ωB97M-V//ωB97X-D3(BJ) gives the Ti(CH3CH(CH3)O)3(SiH3) + SiH3OCH(CH3)2 product channel of the gas-phase Ti(CH3CH(CH3)O)4 + Si2H6 reaction (remark: not checked against measurements) an activation enthalpy at 298 K relative to the separated reactants on the singlet surface of 91.7 kJ mol⁻¹.